Computed values

r2SCAN+rVV10 predicts that Cd2AlAsS2 [R3m, rhombohedral] has a density of 4.47 g/cm³, an energy above competing phases of 39 meV/atom and a cohesive energy of 3.31 eV/atom.
r2SCAN+rVV10 predicts that TiMnRuGa [F-43m, cubic] has a density of 8.21 g/cm³, an energy above competing phases of 49 meV/atom, a cohesive energy of 5.03 eV/atom and a states at Fermi level of 0.46 per eV per atom.
r2SCAN predicts that TlAgSe [P4/nmm, tetragonal] has a density of 8.37 g/cm³, an energy above competing phases of -11 meV/atom and a cohesive energy of 2.81 eV/atom. In experiments on TlAgSe (TiNiSi type, Pnma), the density is 8.93 g/cm³ (X-ray diffraction).
r2SCAN gives vanadyl phosphate [P2_1/m, monoclinic] a density of 3.20 g/cm³, an energy above competing phases of 166 meV/atom and a cohesive energy of 5.45 eV/atom.
r2SCAN+U predicts that ScVO3 [Pnma, orthorhombic] has a density of 4.62 g/cm³.
r2SCAN+U predicts that Co2RuO4 [Imma, orthorhombic] has a density of 6.18 g/cm³ and an energy above competing phases of 3 meV/atom.
r2SCAN+U predicts that FeAlRh2O6 [R3, rhombohedral] has a density of 6.40 g/cm³ and an energy above competing phases of 29 meV/atom.
r2SCAN predicts that Cu3MoO6 [P-1, triclinic] has a density of 4.96 g/cm³, an energy above competing phases of 33 meV/atom and a cohesive energy of 4.70 eV/atom.
r2SCAN gives YZn2MoO6 [P21/c] a density of 5.15 g/cm³, an energy above competing phases of 169 meV/atom and a cohesive energy of 5.23 eV/atom.
r2SCAN+rVV10 predicts that Mg2SnPBr3 [P-3m1, trigonal] has a density of 4.17 g/cm³, an energy above competing phases of 29 meV/atom, a cohesive energy of 3.34 eV/atom and a states at Fermi level of 0.05 per eV per atom.
r2SCAN gives TiMn8Ir5 [Cmmm, orthorhombic] a density of 12.34 g/cm³, an energy above competing phases of 24 meV/atom, a cohesive energy of 5.20 eV/atom and a states at Fermi level of 0.39 per eV per atom.
r2SCAN+rVV10 gives InGaSe3 [P6_1, hexagonal] a density of 5.27 g/cm³ and a cohesive energy of 3.45 eV/atom.
r2SCAN+rVV10 gives ordered CuTe0.2S0.8 [R-3m, rhombohedral] a density of 5.33 g/cm³, an energy above competing phases of 18 meV/atom, a cohesive energy of 3.78 eV/atom and a states at Fermi level of 0.52 per eV per atom.
r2SCAN predicts that W5AuBi [Pm, monoclinic] has a density of 16.77 g/cm³, an energy above competing phases of 52 meV/atom, a cohesive energy of 6.46 eV/atom and a states at Fermi level of 0.44 per eV per atom.
r2SCAN+rVV10 gives CdBeSe2 [I-42d, tetragonal] a density of 5.30 g/cm³, an energy above competing phases of 23 meV/atom and a cohesive energy of 3.47 eV/atom.
r2SCAN gives CaMn2N3 [P2/c, monoclinic] a density of 4.35 g/cm³, an energy above competing phases of 255 meV/atom and a cohesive energy of 4.35 eV/atom.